DFT results

[r2SCAN meta-GGA] Cd2ZnS3 (Imm2), point defect V(Zn)^{×}: vacancy-induced change in total magnetic moment = 0.00 Bohr magnetons
[r2SCAN meta-GGA] Hf2GeAs3 (P-4m2): ΔEf = -0.79 eV atom⁻¹